1. short-circuited Au(001)/BaTiO3(001)/Au(001) capacitor with a tetragonal P4mm film, 17 cation planes thick, ending in TiO2, fcc Au strained to fit the film, abrupt single-domain model: r2SCAN+rVV10 (remark: not checked against measurements; carriers spilled into the film in r2SCAN+rVV10, so barriers and fields reflect a pinned band edge, not the interface) polarization perpendicular to the film for the geometry of its central layers, taken at zero electric field 19.9 μC/cm²
2. shorted metal-ferroelectric-metal structure of Pca2_1 Hf0.5Zr0.5O2(001) with Ti-terminated TiN(111) as top and bottom electrodes, 8 cation planes thick, ordered alloy, at -2% biaxial strain, rock-salt TiN strained to fit the film, abrupt single-domain model, polarization counted from cubic fluorite: r2SCAN+rVV10 (remark: not checked against measurements) zero-field Pz of the mid-film structure (cubic fluorite reference) 56.3 μC/cm², electric displacement field at the center of the film 55.2 μC/cm², out-of-plane strain εzz in the middle of the film (vs. bulk at the same in-plane lattice constants) 0.0 %, avg. out-of-plane polar cation–anion offset (bulk) 0.30 Å
3. shorted metal-ferroelectric-metal structure of Pca2_1 HfO2(001) with C-terminated TaC(111) as top and bottom electrodes, 8 cation planes thick, rock-salt TaC strained to fit the film, single domain, polarization counted from cubic fluorite: r2SCAN+rVV10 (remark: not checked against measurements; an electrode reconstructed; an interface reacted) zero-field Pz of the mid-film structure (cubic fluorite reference) 63.5 μC/cm², electric displacement field at the center of the film 64.6 μC/cm², out-of-plane strain εzz in the middle of the film (vs. bulk at the same in-plane lattice constants) -0.9 %
4. short-circuited SrRuO3/BaTiO3/SrRuO3 (001) capacitor with a tetragonal P4mm film and SrO-terminated electrodes, monodomain ferroelectric of 17 cation planes with TiO2 terminations, cubic-perovskite-type SrRuO3 epitaxially strained to it, atomically sharp interfaces: r2SCAN+rVV10 (remark: not checked against measurements) polarization perpendicular to the film for the geometry of its central layers, taken at zero electric field 21.3 μC/cm², electric displacement field at the center of the film 20.2 μC/cm², out-of-plane strain εzz in the middle of the film (vs. bulk at the same in-plane lattice constants) -1.1 %, avg. out-of-plane polar cation–anion offset (bulk) 0.14 Å
5. (0001)-oriented wurtzite Al0.67Sc0.33N between short-circuited titanium-terminated TiN(111) electrodes, 8 cation planes thick, ordered alloy with zigzag chains of the rarer cation, at -1% biaxial strain, rock-salt TiN strained to fit the film, abrupt single-domain model: r2SCAN+rVV10 (remark: not checked against measurements; the electrode is strained by up to 6.5%) polarization along the film normal for the mid-film geometry at zero electric field, with respect to the layered hexagonal structure 118.5 μC/cm², electric displacement field at the center of the film 121.6 μC/cm², out-of-plane strain εzz in the middle of the film (vs. bulk at the same in-plane lattice constants) 0.7 %
6. a shorted capacitor of polar (Pca21) HfO2 (001) between NiO2-ended LaNiO3(001) electrodes, 8 cation planes thick, cubic perovskite LaNiO3 strained to fit the film, abrupt single-domain model, polarization counted from cubic fluorite: r2SCAN+rVV10 (remark: not checked against measurements; the electrode is strained by up to 6.6%; an electrode reconstructed; a band edge is near the Fermi level in r2SCAN+rVV10, so carriers may spill into the film) zero-field Pz of the mid-film structure (cubic fluorite reference) 53.1 μC/cm², electric displacement field at the center of the film 52.2 μC/cm²
7. shorted metal-ferroelectric-metal structure of Pca2_1 ZrO2(001) with Ti-terminated TiN(111) as top and bottom electrodes, thickness: 6 cation planes, electrodes: TiN (B1) strained to the film, model: abrupt single-domain, P reference: cubic fluorite: r2SCAN+rVV10 (remark: not checked against measurements; the film is so thin that its interfaces distort its middle) zero-field Pz of the mid-film structure (cubic fluorite reference) 41.5 μC/cm², electric displacement field at the center of the film 40.3 μC/cm², out-of-plane strain εzz in the middle of the film (vs. bulk at the same in-plane lattice constants) 0.5 %
8. wurtzite GaN(0001) slab between two RhAl(110) contacts held at equal potential, monodomain ferroelectric 8 cation layers thick, CsCl-type RhAl constrained to its in-plane lattice, abrupt interfaces: r2SCAN+rVV10 (remark: not checked against measurements; the electrode is strained by up to 7.4%) polarization along the film normal for the mid-film geometry at zero electric field, with respect to the layered hexagonal structure 135.6 μC/cm², electric displacement field at the center of the film 137.8 μC/cm², out-of-plane strain εzz in the middle of the film (vs. bulk at the same in-plane lattice constants) 0.0 %
9. (001)-oriented polar orthorhombic Hf0.5Zr0.5O2 (space group Pca2_1) between short-circuited (110)-oriented tungsten electrodes, 8 cation planes thick, ordered alloy, bcc W strained to fit the film, single domain, polarization counted from cubic fluorite, with Si in place of all the outermost cations at its top interface, polarized toward the top interface: r2SCAN+rVV10 (remark: not checked against measurements) zero-field Pz of the mid-film structure (cubic fluorite reference) 52.5 μC/cm², electric displacement field at the center of the film 51.7 μC/cm², out-of-plane strain εzz in the middle of the film (vs. bulk at the same in-plane lattice constants) 0.0 %, avg. out-of-plane polar cation–anion offset (bulk) 0.29 Å
10. short-circuited Ag(110)/wurtzite AlN(0001)/Ag(110) capacitor, 8-cation-plane slab, fcc Ag epitaxially strained to the slab, atomically abrupt contacts, no domain walls: r2SCAN+rVV10 (remark: not checked against measurements; the electrode is strained by up to 7.0%; an electrode reconstructed) polarization along the film normal for the mid-film geometry at zero electric field, with respect to the layered hexagonal structure 131.0 μC/cm², electric displacement field at the center of the film 127.6 μC/cm², out-of-plane strain εzz in the middle of the film (vs. bulk at the same in-plane lattice constants) -0.4 %
11. a shorted capacitor of polar (Pca21) HfO2 (001) between W(110) electrodes, 8 cation planes thick, bcc W strained to fit the film, abrupt single-domain model, polarization counted from cubic fluorite: r2SCAN+rVV10 (remark: not checked against measurements) zero-field Pz of the mid-film structure (cubic fluorite reference) 58.4 μC/cm², electric displacement field at the center of the film 59.2 μC/cm², out-of-plane strain εzz in the middle of the film (vs. bulk at the same in-plane lattice constants) -0.2 %, avg. out-of-plane polar cation–anion offset (bulk) 0.29 Å
12. (111)-oriented polar orthorhombic Hf0.5Zr0.5O2 (space group Pca2_1) between short-circuited (0001)-oriented ruthenium electrodes, 6 cation planes thick, ordered alloy, hcp Ru strained to fit the film, abrupt single-domain model, polarization counted from cubic fluorite, with W in place of all the outermost cations and 1 O added for each outermost cation at its top interface, polarized toward the top interface: r2SCAN+rVV10 (remark: not checked against measurements; the film became distorted at an interface) zero-field Pz of the mid-film structure (cubic fluorite reference) 26.1 μC/cm², electric displacement field at the center of the film 24.8 μC/cm², out-of-plane strain εzz in the middle of the film (vs. bulk at the same in-plane lattice constants) 0.2 %, avg. out-of-plane polar cation–anion offset (bulk) 0.17 Å
13. (001)-oriented polar orthorhombic Hf0.5Zr0.5O2 (space group Pca2_1) between short-circuited (110)-oriented molybdenum electrodes, 8 cation planes thick, ordered alloy, bcc Mo strained to fit the film, abrupt single-domain model, polarization counted from cubic fluorite, with Ta in place of all the outermost cations and 1/2 O added for each outermost cation at its top interface, polarized away from the top interface: r2SCAN+rVV10 (remark: not checked against measurements) zero-field Pz of the mid-film structure (cubic fluorite reference) 48.7 μC/cm², electric displacement field at the center of the film 47.3 μC/cm², out-of-plane strain εzz in the middle of the film (vs. bulk at the same in-plane lattice constants) 0.0 %, avg. out-of-plane polar cation–anion offset (bulk) 0.29 Å
14. (0001)-oriented wurtzite GaN between short-circuited silicon-terminated CoSi2(111) electrodes, 8-cation-layer film, CaF2-type CoSi2 strained to the film lattice, abrupt monodomain model: r2SCAN+rVV10 (remark: not checked against measurements; an electrode reconstructed; a band edge is near the Fermi level in r2SCAN+rVV10, so carriers may spill into the film) polarization along the film normal for the mid-film geometry at zero electric field, with respect to the layered hexagonal structure 136.1 μC/cm², electric displacement field at the center of the film 138.7 μC/cm²
15. polar o-phase (Pca21) ZrO2 (001) layer between two grounded Si-terminated NiSi2 (001) contacts, 8 cation layers, fluorite (C1) NiSi2 pseudomorphic to the film, single ferroelectric domain, abrupt junctions, P relative to centrosymmetric cubic fluorite: r2SCAN+rVV10 (remark: not checked against measurements; the electrode is strained by up to 5.8%; an electrode reconstructed) zero-field Pz of the mid-film structure (cubic fluorite reference) 53.9 μC/cm², electric displacement field at the center of the film 53.4 μC/cm², out-of-plane strain εzz in the middle of the film (vs. bulk at the same in-plane lattice constants) -0.1 %
16. short-circuited RuO2(110)/P4mm-BaTiO3(001)/RuO2(110) heterostructure with O-terminated RuO2 at both interfaces, 11 cation planes thick, ending in BaO, rutile RuO2 strained to fit the film, single domain: r2SCAN+rVV10 (remark: not checked against measurements; an interface reacted) polarization perpendicular to the film for the geometry of its central layers, taken at zero electric field 23.8 μC/cm², out-of-plane strain εzz in the middle of the film (vs. bulk at the same in-plane lattice constants) -0.7 %
17. short-circuited Mo(110)/wurtzite AlN(0001)/Mo(110) capacitor, MFM stack with abrupt interfaces, single-domain FE of 10 cation layers, BCC molybdenum strained to the FE lattice: r2SCAN+rVV10 (remark: not checked against measurements) polarization along the film normal for the mid-film geometry at zero electric field, with respect to the layered hexagonal structure 136.5 μC/cm², electric displacement field at the center of the film 137.7 μC/cm², out-of-plane strain εzz in the middle of the film (vs. bulk at the same in-plane lattice constants) 0.1 %, avg. out-of-plane polar cation–anion offset (bulk) 0.59 Å
18. short-circuited Pt(001)/BaTiO3(001)/Pt(001) capacitor with a tetragonal P4mm film, 13 cation planes thick, ending in TiO2, fcc Pt strained to fit the film, abrupt single-domain model: r2SCAN+rVV10 (remark: not checked against measurements; carriers spilled into the film in r2SCAN+rVV10, so barriers and fields reflect a pinned band edge, not the interface) polarization perpendicular to the film for the geometry of its central layers, taken at zero electric field 21.4 μC/cm², electric displacement field at the center of the film 20.3 μC/cm²
19. shorted metal-ferroelectric-metal structure of Pca2_1 Hf0.5Zr0.5O2(001) with Ta-terminated TaN(111) as top and bottom electrodes, 4-cation-layer ordered-alloy film, NaCl-type TaN coherently strained to it, single domain, atomically abrupt interfaces, cubic fluorite as the polarization reference: r2SCAN+rVV10 (remark: not checked against measurements; rough, as the film has no bulk-like middle; an electrode reconstructed) zero-field Pz of the mid-film structure (cubic fluorite reference) 68.9 μC/cm², out-of-plane strain εzz in the middle of the film (vs. bulk at the same in-plane lattice constants) -1.4 %
20. (001)-oriented polar orthorhombic Hf0.5Zr0.5O2 (space group Pca2_1) between short-circuited (0001)-oriented rhenium electrodes, thickness: 8 cation planes, alloy: ordered, electrodes: hcp Re strained to the film, model: abrupt single-domain, P reference: cubic fluorite: r2SCAN+rVV10 (remark: not checked against measurements; the electrode is strained by up to 5.5%) zero-field Pz of the mid-film structure (cubic fluorite reference) 61.5 μC/cm², electric displacement field at the center of the film 63.1 μC/cm², out-of-plane strain εzz in the middle of the film (vs. bulk at the same in-plane lattice constants) -0.4 %